rev-vdW-DF2//r²SCAN+rVV10 run on Si(110):H (1 H per top Si), etch step (*Si)Si(OH)3 + H2O(g) → *SiH + Si(OH)4(g) (H2O breaking the last Si-Si back bond; once the site has reacted with 2 H2O), 1.25 nm² slab model (remark: r2SCAN+rVV10 missed its lab check on barriers; may include the relief of strain in an etched pit) finished: transition-state energy relative to the adsorbed products = 3.38 eV
RPBE run on Si dangling bond back-bonded to three O atoms near the interface of SiO2 on Si0.5Ge0.5(001) strained to Si, 3.6 Å into the amorphous SiO2 from interface 2, total charge 0, reaction: Si• + NH3 → Si-NH2 + H (remark: one path at one site in one model; the bonds that change differ from those named; an end point may not be fully relaxed; more than one step, with one saddle converged; the products have a lower arrangement; no saddle lies above both ends; not checked against measurements) finished: E_a,rev = 0.00 eV